[optB86b-vdW on r2SCAN geometries] hexagonal WC (P-6m2), Ge solute, Δμi ≤ 0 and vacancy E_f ≥ 0 as the only bounds on the rich limits, no limits from other compounds (remark: the same calculation in r2SCAN missed its lab check): Q (V_W mechanism, equilibrium, W-rich, from the most stable site) = 10.58 eV, equilibrium Ea for C-vacancy-assisted diffusion from the ground-state site, W-rich = 5.50 eV, equilibrium Ea for W-vacancy-assisted diffusion from the ground-state site, C-rich = 9.11 eV, Q (V_C mechanism, equilibrium, C-rich, from the most stable site) = 5.99 eV
[r2SCAN+rVV10] vacuum-separated Hf0.5Zr0.5O2 (101) slab containing 8 cation planes and constructed from the nonpolar orthorhombic structure (space group Pbcn), indices based on a 4.9 × 5.7 × 5.2 Å unit cell, layered Hf/Zr ordering, 3 adsorbed H2O per face, 41 Å² surface cell (remark: not checked against measurements): average bond length of surface OH bridging 2 metal atoms = 2.16 Å, mean Bader charge qB of surface OH species shared by 2 metal centres = -0.69 e, mean H2O–cation bond distance for surface H2O with 1 cation neighbour = 2.32 Å, mean net Bader charge of H2O attached to 1 cation at the surface = -0.01 e
[r²SCAN] cubic C (Fd-3m), tin–carbon defect pair (Sn_C–C_i), charge -1, Cs symmetry, local vibrational mode: the 2nd highest of 5 found about its light atoms (remark: the defect has a further local mode, which wasn't calculated): harmonic wavenumber ν̃ = 1644 1/cm, harmonic wavenumber ν̃ with the defect's carbon-12 atom replaced by carbon-13 = 1610 1/cm
[ωB97M-V/SMD//B3LYP-D4] aqueous cleavage of the Si-O bond of Si(CH3)2-O in the ring Si(CH3)2O(SiH2O)2 (a cluster model of a low-k organosilicate) by HF with H3O⁺, reactants plus 3 explicit H2O, preformed etchant complex conc. 1 M, direct non-adduct route (remark: this method missed its lab check): gas-phase electronic term ΔE‡_gas of the Gibbs energy of activation at 25 °C = 43.5 kJ mol⁻¹, continuum solvation contribution to ΔG‡ at 25 °C = -22.3 kJ mol⁻¹, ΔZPVE term in ΔG‡ (25 °C) = 8.9 kJ mol⁻¹, thermal enthalpy component of the free energy barrier at 25 °C = 0.9 kJ mol⁻¹, −TΔS contribution to ΔG‡ at 25 °C = 52.9 kJ mol⁻¹
[B3LYP-D4/C-PCM] fourth transition state in the aqueous cleavage of the Al-O bond of Al(OH)2(H2O)-OSi(OH)3 (a cluster model of a silicate of Al) by H2O2 (keeping its O-O bond), 3 further explicit waters, etchant at 1 mol/L, a path on which the metal first binds the new group; at this point: Al-O breaks: magnitude of the imaginary wavenumber = 68 1/cm
[transition-state theory on r2SCAN+rVV10 with PBEsol's prefactor] Nb adatom on W(211) (remark: this method missed its lab check on barriers; the program warned about an electronic state; the slab's magnetism may be an artefact): Γ_hop per path in the easiest direction at 25 °C = 13 s⁻¹, Γ_hop per path in the easiest direction at 100 °C = 2500 s⁻¹, Γ_hop per path in the easiest direction at 250 °C = 970000 s⁻¹, Γ_hop per path in the easiest direction at 400 °C = 2.6e+07 s⁻¹
[ωB97X-D3(BJ)] gas-phase ligand exchange Mo(N(CH3)2)4 + AlCl3 → Mo(N(CH3)2)3Cl + Al(N(CH3)2)Cl2: reacting Mo-N bond length in reactant 1 = 1.93 Å, Mayer's bond order for the reacting molybdenum-nitrogen bond in the first-listed reactant = 0.96, q(Mo) (Hirshfeld, reactant 1) = 0.64 e, separation between the Al and Cl atoms of the second reactant's reacting bond = 2.07 Å, Mayer bond order (MBO) of the reactive Al–Cl bond in the second reactant = 1.27, q(Al) (Hirshfeld, second reactant) = 0.54 e
[r²SCAN] ferroelectric orthorhombic HfO2, aluminum–nitrogen defect pair (AlHf–NO), charge +3, at a 3-fold site of O, C1 symmetry, atom: the defect's N, with 2 O and 1 Al as neighbours: Einstein frequency along the stiffest axis (all other atoms fixed) = 941 1/cm, middle principal Einstein frequency of the atom with the rest of the lattice held fixed = 754 1/cm, Einstein wavenumber along the softest principal axis (all other atoms fixed) = 419 1/cm
[PBEsol] Q³ α-cristobalite SiO2(101) surface (4.9 SiOH nm⁻²), band of the skeletal bend at CH bonded to two C and O (mixed with the skeletal bend at Hf bonded to five O; the lower in wavenumber of 2 such; one mode per cell) at the reacting site after the step O-H* + Hf(OiPr)4 → O-Hf(OiPr)3* + iPrOH, 1.6 nm² supercell (remark: not checked against measurements; another conformer than in r2SCAN+rVV10; the product may have lower forms): infrared intensity per cell for polarization perpendicular to the surface = 12 km/mol
[r2SCAN+rVV10] free-standing rutile (P42/mnm) GeO2(101) slab with 6 cation layers, 2 adsorbed HF per face in a 2×1 cell (46 Å²) (remark: not checked against measurements): average bond length of surface OH bridging 2 metal atoms = 1.93 Å, mean Bader charge qB of surface OH species shared by 2 metal centres = -0.59 e
[r2SCAN+rVV10] hydroxylated rutile SnO2(110), 4.7 OH_t and 4.7 OH_b per nm², Cl atom (in Cl3Ti; bonded to Ti; accepting 2 H bonds from O) of the adsorbed product of the step O-H* + TiCl4 → O-TiCl3* + HCl, surface concentration Γ = 0.78 nm⁻² (remark: the product may have lower forms): interatomic distance between bonded Cl and Ti atoms = 2.33 Å, min. accepted H-bond length (H···A, donor O) = 2.16 Å, height above the topmost non-hydrogen atom of the adsorbate-free surface = 1.8 Å
[PBEsol] bare Rh(111), band of the antisymmetric Rh-C stretch of C bonded to O and three Rh (mixed with the skeletal bend at C bonded to O and three Rh; one mode per cell) at the reacting site after the step Ni(CO)4 → Ni(CO)3* + CO*, 1.0 nm² cell (remark: not checked against measurements; the product may have lower forms): infrared intensity per cell for polarization perpendicular to the surface = 0.0 km/mol
[optB88-vdW on rev-vdW-DF2 geometries] pristine (110) surface of rutile TiO2, ordered monolayer of the phosphonic acid C11H25O4P (R-PO(OH)2 → RPO3H* + H*, R = 11-hydroxyundecyl, H* on a surface anion), Γ = 3.49 molecules nm⁻², 2/cell (remark: not checked against measurements; sensitive to the slab's thickness; protons moved, so the layer isn't quite the equation's product): per-molecule reaction energy ΔEr (from the uncoated surface and gaseous reactant, ΔEr < 0 favorable) = -3.89 eV
[RPBE] cubic RuSi (Pm-3m), sheared along [100] on (001), cell otherwise free to relax: τ_true at shear strain γ = 1.4% = 0.92 GPa, τ_true at shear strain γ = 3.5% = 2.48 GPa, τ_true at shear strain γ = 7% = 5.51 GPa, τ_true at shear strain γ = 10.5% = 8.81 GPa
[r2SCAN molecular dynamics] clean (110) surface of GaAs, recoil ejection of Ga from the surface, one run with a 6.752 eV kick on the Ga atom 0.66 Å under the highest atom, 3-fold Ga-As bonded to the surface, 25° from the outward normal at a random open azimuth, 1.35 nm² surface cell at 0 K: change in potential energy ΔU at t = 128.36 fs = 4.77 eV, change in potential energy ΔU at t = 154.63 fs = 5.18 eV, change in potential energy ΔU at t = 188.46 fs = 5.28 eV
[r²SCAN] lithium-doped CdTe (F-43m) with a dopant concentration of 9.0×10²⁰ atoms/cm³ (6.25% of the cadmium replaced), ordered doping with neutral centers, lattice parameters constrained to undoped r2SCAN+rVV10 values, excluding spin-orbit coupling (remark: not checked against measurements): carrier group velocity at the Fermi surface divided by that of the pristine host band, corrected for the array's zone folding = 0.95, band-unfolding weight on the Fermi surface = 96 %, proportion of the band's wavefunction weight on Li sites at E = EF = 0.5 %, pre-doping band weight on the replaced atom at EF = 1.0 %
[r²SCAN] an O vacancy near the interface of amorphous Al2O3 on amorphous SiO2, 5.2 Å into the amorphous Al2O3 from interface 1, total charge 0, reaction: among the atoms of the O vacancy + H2, a step that breaks Al-O, Al-H, Al-H, Al-O, Al-H and Al-O and forms Al-O, Al-O, Al-O and Al-H (remark: one path at one site in one model; not checked against measurements): energy of the initial state with respect to the neutral site plus free H2 = -1.42 eV
[RPBE//r2SCAN+rVV10] clean (010)-oriented β-Ga2O3 surface, etch step PF3(g) → F (on 2 Ga) + PF2 (on 1 Ga and 1 O), with the surface's Ga-O parted (PF3 breaking its P-F bond), 1.37 nm² supercell (remark: not checked against measurements; the adsorbed state is a chemically bound adduct; the path starts from an adduct; the surface is metastable, as it has a lower form): E_ads of the reactant (negative if bound) = -0.10 eV
[rev-vdW-DF2//r2SCAN+rVV10] (0001) face of β-Si3N4 (6.0 OH + 6.0 NH per nm²) after adsorption of 5.3 HF per nm², removal of one surface atom as NH3(g), surface unit cell of 1.50 nm² (remark: not checked against measurements; a rebuilt layer, which a real surface needn't reach; an upper bound; the starting surface has a lower form): minimum removal energy over the sites sampled, any ligands coming from the surface = 0.60 eV
[HSE06] interstitial O near the interface of Al2O3 on As-terminated In0.5Ga0.5As(001), 0.4 Å into the In0.5Ga0.5As from interface 1, the upper As-terminated (001) face of In0.5Ga0.5As against Al2O3, bonded to 3 Al at charge 0, bonded to 3 Al at charge -2 (remark: one site in one model; shallow levels aren't counted; the defect moves or rebonds away from this site; its depth differs with its charge): stable charge state at the VBM of In0.5Ga0.5As = -1 e, stable charge q at the In0.5Ga0.5As conduction-band edge Fermi level position = -2 e
[ωB97M-V/SMD//B3LYP-D4 with 12 explicit outer waters] acid–base equilibrium [Cr(CH3N5)(OH)(H2O)4]²⁺ ⇌ H⁺ + [Cr(CH3N5)(OH)2(H2O)3]⁺ in aqueous medium, ligand, in any protonation state: 5-aminotetrazolate (remark: this method missed its lab check; the method's mean absolute error on like measurements is 1.6 log units): acid ionization constant (pK_a) at 25 °C = 6.2, standard free energy of reaction (ΔG°_r, 25 °C) = 35.1 kJ mol⁻¹
[optB88-vdW//rev-vdW-DF2] the reaction Ni(tmeda)Cl2* → NiCl2* + tmeda* on Ni/Si-terminated NiSi(010) (axes b < a < c), tmeda: tetramethylethylenediamine (remark: this method puts whole depositions too far uphill): reaction energy E_rxn, non-interacting separate adsorbates = -0.12 eV
[PBEsol on HSE06 geometries] wurtzite AlN (P63mc), Hf on Al's site next to O on N's site, charge -1, spin 1/2, about Cs symmetry, nucleus: Al with 4 N at 1.86 to 1.90 Å, 3.32 Å from the atom with the most spin, mean of 2 alike (remark: the isotropic part lacks core polarization): ²⁷Al Fermi contact coupling A_iso = 28.7 MHz, ²⁷Al dipolar hyperfine coupling b (A∥ = a_iso + 2b) = 1.51 MHz
[transition-state theory with Eckart tunneling on ωB97M-V//ωB97X-D3(BJ)] gas-phase protolysis PtH(CH3)2Cp + H2 → PtH2(CH3)Cp + CH4 (remark: this method missed its lab check on rates; part of the path wasn't followed, so the barrier may be higher): high-pressure-limit log₁₀(reaction efficiency per collision) at 100 °C = -30.9, high-pressure-limit log₁₀(reaction efficiency per collision) at 200 °C = -25.1, high-pressure-limit log₁₀(reaction efficiency per collision) at 300 °C = -21.3, high-pressure-limit log₁₀(reaction efficiency per collision) at 400 °C = -18.7
[r2SCAN+rVV10] wz-AlN:Ca,Zr with 16.7% Ca and 16.7% Zr as percentages of all cation sites, (0001) film, -3% biaxial strain, Al32Ca8Zr8N48 SQS cell, homogeneous polarization switching via the h-BN-like structure: average volume per cation in the transition-state structure = 24.75 Å³, c/a ratio at the transition state = 1.734, computed band gap Eg (at the transition state) = 1.74 eV
[HSE06] 4H-SiC (P63mc), sulfur at the carbon position (SC), 4H polytype, charge +1, spin 1/2, on the hexagonal site of C, about Cs symmetry, nucleus: Si with 4 C at 1.88 to 1.90 Å, 2.72 Å from the atom with the most spin (remark: the isotropic part lacks core polarization): isotropic hyperfine constant a(²⁹Si) = 4.41 MHz, axial component b of the ²⁹Si hyperfine tensor (A∥ = a + 2b) = -2.13 MHz
[PBEsol] Zn substituting for Rh at the Σ3 (111)[1-10] symmetric tilt grain boundary in CsCl-type RhAl, one solute atom per 0.61 nm² (remark: not checked against measurements; the solute relaxes over 1 Å off that site): min E_seg vs. substitutional solute in bulk RhAl (E_seg < 0: segregation favored) = -1.33 eV
[HSE06] diamond cubic Si, tellurium–vacancy defect pair (TeSi–VSi), most stable geometry for each charge state (remark: the spin is unsure): ε(0/-1) − E_VBM at ΔV/V = -1.5% (hydrostatic) = 0.899 eV, ε(0/-1) − E_VBM at ΔV/V = +1.5% (hydrostatic) = 0.986 eV, Ev-referenced 0/-1 charge-state transition energy at -2% biaxial strain in the (001) plane, most favourable orientation = 0.698 eV, Ev-referenced 0/-1 charge-state transition energy at +2% biaxial strain in the (001) plane, most favourable orientation = 0.787 eV, Fermi level above EV at which the stable charge state changes between 0 and -1, for the lowest-energy defect orientation at -1% strain under uniaxial stress along [110] = 0.802 eV, Fermi level above EV at which the stable charge state changes between 0 and -1, for the lowest-energy defect orientation at +1% strain under uniaxial stress along [110] = 0.906 eV
[r²SCAN] cubic Pt (Fm-3m), bound vacancy–sulfur pair, S neighboring 8 Pt, incl. vacancy formation, μ_S from H2S with H2 as product (remark: not checked against measurements; run without spin, though r2SCAN would give the crystal moments): solution energy E_sol excluding zero-point energy = 1.34 eV, dissolution energy including zero-point vibrational energy = 1.25 eV
[rev-vdW-DF2 with HSE06 band edges] cubic ordered ZnSe0.25S0.75 (P-43m), oxygen at the selenium position (OSe), ordered alloy, chemical potentials referenced to the elemental phases (remark: not checked against measurements): formation energy (EF = Eg/2) = -1.24 eV, favored charge state for the Fermi level at the gap center = 0.00 e
[HSE06 on r2SCAN geometries] a-GaZnO (Ga:Zn = 1:1), Ga atom (bonded to 4 O; 2.82 Å from the defect) at interstitial H (charge -1; as H on metal; nearest metals Ga at 1.6 Å, Ga at 2.5 Å, Zn at 2.7 Å, Ga at 2.8 Å and Zn at 3.0 Å) (remark: such values missed their lab check; a learned potential made the glass; usually not the lowest form at this charge; includes a lasting rearrangement of the glass): ⁷¹Ga QCC (C_Q) = -36.8 MHz
[LAK on r2SCAN geometries] amorphous In-Ga-Zn oxide (In:Ga:Zn = 2:1:1), Ga atom (bonded to 4 O at 1.80 to 1.90 Å), defect-free, quenched sample 8 (remark: such values missed their lab check; a learned potential made the glass): ⁷¹Ga QCC (C_Q) = 22.6 MHz